First-principles data

compound & space group & method & result \\
\hline
RbMo2O2F9 & P2/c & r²SCAN+rVV10 & effective mass of holes at 19° to the ab-plane normal 15 m₀; m_h at 19° to [100] 35 m₀; effective mass of holes in the b direction 36 m₀ \\
Ca(ClO4)2·4H2O & P-1 & r²SCAN+rVV10 & effective mass of holes at 7° to the b-axis 12 m₀ \\